compound  space group  case  functional  calculated band gap [eV]  measured
Nb2CoAl4  Cm  -  PBEsol  0.00  -
CdI2-type HfSe2  -  [11-20]–[1-100] shear strain: +1.12%  GW (G0W0@HSE06)  1.40  unstrained HfSe2 (P-3m1): band gap 1.1 eV
V2CrMn  Fm-3m  -  SOGGA11  0.00  -
Pb2OSe  P4/nmm  -  HSEsol  1.45  -
Na2PbSiSe4  I-42m  -  DD-r2SCANH  1.62  -
Pb4Sn3Te7  R3m  -  HSE06  0.74  -
perovskite KTaO3  -  biaxial ε_∥ = -1%, (110) plane  HSE06  3.51  unstrained KTaO3 (perovskite, Pm-3m): band gap 3.5 eV (approximate)
ordered NbCoSi0.5Ge0.5  P-4m2  +2.4% [001] uniaxial strain  DD-r2SCANH  1.34  -
FeO4  I-42m  at the lattice parameters of RuO4  sX-LDA  1.51  -
MgSc2N  P63/mmc  biaxially strained by +3% in the (0001) plane, cell otherwise fixed  r2SCAN  0.00  -
Ca2MgNi4Al3  P-4m2  at the lattice parameters of Ca2MgPt4Al3  HSE06  0.00  -
ordered Zr1.5Ti1.5CN2  Pmm2  +1.2% [010] uniaxial strain  r2SCAN  0.00  -